Calculated properties

We ran DFT-HSE06 on interstitial O near SiO2 on the (0001) and (000-1) faces of 4H-SiC (interface 1 of SiO2 on Si-face 4H-SiC (0001), 0.3 Å into the 4H-SiC, coordinated by 1 C and 1 Si in charge state 0 and by 2 Si in charge state -2) (remark: one site in one model; its rebonding leaves an atom further out short of a bond; this method missed its lab check) and found that its isotropic C-13 hyperfine coupling of the atom with the most spin (charge state -1) is 98.7 MHz.